Simulation summary

| Formula | Symmetry | Functional | Atomic volume [Å³ per atom] |
|---|---|---|---|
| sodium lead fluoride Na$_{2}$PbF$_{6}$ | No. 148 | r2SCAN+rVV10 | 14 |